- hexagonal BiAgBa in #194: optB88-vdW (remark: without LO-TO splitting) highest-frequency Γ mode without LO–TO splitting 119 cm-1
- TiSiC2 in P3m1: DFT (r2SCAN) (remark: without LO-TO splitting) highest-frequency Γ mode without LO–TO splitting 822 cm-1
- cubic GaAl3As4 in #215: DFT-PBEsol (remark: without LO-TO splitting) highest-frequency Γ mode without LO–TO splitting 372 cm-1
- fluorite-type CoSi2 in Fm-3m, -0.5% biaxial strain in the (111) plane: DFT (r2SCAN) (remark: without LO-TO splitting) highest-frequency Γ mode without LO–TO splitting 356 cm-1
- cubic Mo2RuNb in #225: PET-OMat-S (machine-learned potential) (remark: without LO-TO splitting) highest-frequency Γ mode without LO–TO splitting 206 cm-1
- trigonal Sn2NbO6 in #164: MACE-MPA-0 (machine-learned potential) (remark: doubtful: it relaxed to a cell whose proportions differ from the given one's by over 8%; without LO-TO splitting) highest-frequency Γ mode without LO–TO splitting 600 cm-1
- 3R graphite (carbon), +1% biaxial strain parallel to (0001): GFN1-xTB (tight binding) (remark: without LO-TO splitting) highest-frequency Γ mode without LO–TO splitting 1437 cm-1 [measured: unstrained C (diamond, Fd-3m): highest zone-centre phonon = 1332 cm⁻¹ (single crystal, T2g, Raman)]
- GaAlAsSb in Pmm2: MACE-MPA-0 (machine-learned potential) (remark: without LO-TO splitting) highest-frequency Γ mode without LO–TO splitting 307 cm-1
- monoclinic Co4ZrCaSi4 in #12: PET-OMat-S (machine-learned potential) (remark: without LO-TO splitting) highest-frequency Γ mode without LO–TO splitting 438 cm-1
- H2MnO2, 2D slab, biaxial strain ε_∥ = -1%: PW91 (remark: without LO-TO splitting) highest-frequency Γ mode without LO–TO splitting 3654 cm-1
- monoclinic TaNb2TiC4 in #10: PET-MAD-S 1.6 (machine-learned potential) (remark: without LO-TO splitting) highest-frequency Γ mode without LO–TO splitting 652 cm-1
- tetragonal Sr4As2O in #139: DFT-PBEsol (remark: without LO-TO splitting) highest-frequency Γ mode without LO–TO splitting 357 cm-1